Computed values

DFT (PBEsol) run on LaYAgZn (P4mm), (1 1 0) surface, film 7.7 angstroms in thickness finished: surface energy = 1.03 J/m2
DFT-LDA run on Ti2SnN (P6_3/mmc), lead incorporated on the tin sublattice, site fraction 1/8 finished: density of states within about 0.4 eV of the Fermi level = 0.642 states/eV per atom
AM05 run on ZrGeO4 (I4_1/amd), (1 1 0) surface, film 4.7 angstroms in thickness finished: electron affinity = 4.08 eV
HSE06 hybrid DFT run on La3V2N6 (I4/mmm), (1 0 1) surface, film 3.8 angstroms in thickness finished: calculated band gap = 0.00 eV
optPBE-vdW run on Ti2Rh (I4/mmm), hafnium incorporated on the rhodium sublattice, site fraction 1/9 finished: density of states within about 0.4 eV of the Fermi level = 0.960 states/eV per atom
DFT-LDA run on La2ZnGa2 (C2/m), neutral Ga interstitial, 30-atom cell, from the pure elements (remark: doubtful: it includes the strain energy of another functional's geometry) finished: formation energy = -0.03 eV
AM05 run on BaScIrO6 (P312), neutral interstitial iridium, vs. pure elements, 27 atoms/cell (remark: doubtful: it includes the strain energy of another functional's geometry) finished: formation energy = -0.28 eV
r2SCAN+D3(BJ) run on AuAlS2 (Ibam), cadmium incorporated on the aluminum sublattice, site fraction 1/8 finished: substitution energy = 2.23 eV
mBEEF run on La6In2N (Fm-3m) (remark: doubtful: it includes the strain energy of another functional's geometry) finished: formation energy = -0.68 eV/atom
PET-OMat-S (machine-learned potential) run on Ni2Cu4Sn7Sb (Pm) (remark: doubtful: the cell and its end members may not have kept one structure) finished: energy of mixing from NiCu2Sn4 and NiCu2Sb4 in the R-3m structure = 0.871 meV/atom
DFT (PBEsol) run on LaCu4Ga6 (P-6m2), neutral vacant gallium site (12-fold site), vs. pure elements, 33 atoms/cell finished: formation energy = 0.88 eV
r2SCAN meta-GGA run on KNaNbOF5 (P4/nmm), (1 0 0) surface, film 6.0 angstroms in thickness finished: electron affinity = 3.11 eV
GW (G0W0@r2SCAN) run on cubic LiI, (1 1 0) surface, film 6.3 angstroms in thickness finished: calculated band gap = 6.03 eV [experiment: bulk LiI (Fm-3m): band gap = 5.9 eV]
DFT-LDA run on Mn4GeS8 (F-43m), (0 0 1) surface, film 4.6 angstroms in thickness finished: density of states within about 0.2 eV of the Fermi level = 0.541 states/eV per atom, spin polarisation near the Fermi level = 36.54 %, largest spin moment on one atom = 3.938 μB
r2SCAN meta-GGA run on stannite-type Cu2CdSnS4, sodium incorporated on the tin sublattice, site fraction 1/4 (remark: doubtful: the moment doesn't fit the electron count, so bands are partly filled on this k-mesh) finished: net spin moment of the cell = 1.593 μB, largest spin moment on one atom = 0.100 μB
EV93 run on Ti3TaSn2 (P-3m1), (10-10) surface, film 8.1 angstroms in thickness finished: density of states within about 0.2 eV of the Fermi level = 1.139 states/eV per atom
r2SCAN meta-GGA run on GaAl4As3Sb2 (I-4m2), (1 0 0) surface, film 8.3 angstroms in thickness finished: ionization potential = 5.15 eV
r2SCAN+D3(BJ) run on MgZn6S3Te4 (Cm) finished: calculated widest gap near the Fermi level = 1.599 eV, calculated gap between filled and empty levels = 1.599 eV
DFT (PBEsol) run on Sr2Zr2Sb2OF2 (I4/mmm), (1 0 0) surface, film 4.3 angstroms in thickness finished: electron affinity = 3.12 eV
optB86b-vdW run on LaI3 (Cmcm), ultrathin sheet, 3-layer finished: ionization potential = 6.03 eV
r2SCAN meta-GGA run on AlInGaTe3 (C2/m) finished: volume = 27.2 Å³/atom
HSE06 hybrid DFT run on YHfNi (P4/nmm), neutral vacant nickel site, vs. pure elements, 24 atoms/cell (remark: doubtful: it includes the strain energy of another functional's geometry) finished: formation energy = 2.12 eV
DFT (PBEsol) run on V3Mo (Fm-3m), (1 1 0) surface, film 8.5 angstroms in thickness finished: density of states within about 0.2 eV of the Fermi level = 1.212 states/eV per atom
r2SCAN+rVV10 run on Fe7Ga3 (C2/m), (1 1 0) surface, film 10.5 angstroms in thickness finished: density of states within about 0.2 eV of the Fermi level = 0.477 states/eV per atom, largest spin moment on one atom = 3.003 μB
GAM run on Co2AlSi, (110) thin film, roughly 8 angstroms thick, using the ordered phase's crystallographic axes, outermost aluminum atoms replaced by indium (remark: doubtful) finished: spin polarisation near the Fermi level = -30.86 %
DFT (PBEsol) run on Hf4CuGa (P4/mcc), (1 0 1) surface, film 8.1 angstroms in thickness finished: surface energy = 1.94 J/m2
DFT (PBEsol) run on Sr6MgAg (I4/mmm) finished: elastic constant C33 = 24.71 GPa, elastic constant C44 = 13.96 GPa, Poisson's ratio (Hill average) = 0.238, longitudinal speed of sound in a polycrystal = 3.069 km/s, transverse speed of sound in a polycrystal = 1.800 km/s, elastic Debye temperature = 171.6 K
BEEF-vdW run on Hf2ZrPdNiCuAl3 (Pm) finished: formation energy = -0.57 eV/atom
r2SCAN meta-GGA run on ZrAuCu (P-6m2), (11-20) surface, film 13.4 angstroms in thickness finished: surface energy = 1.94 J/m2
OFR2 run on Sr6TiO8 (Fm-3m) (remark: doubtful: it includes the strain energy of another functional's geometry) finished: formation energy = -2.92 eV/atom
DFT (PBEsol) run on Sc2Se3 (C2/c), Y substituting for Sc (site 1 of 2), 1 in 12 finished: substitution energy = -0.34 eV
DFT (PBEsol) run on Sn8Si7C (P1), Ga substituting for Si (site 7 of 7), 1 in 14 finished: density of states within about 0.4 eV of the Fermi level = 0.169 states/eV per atom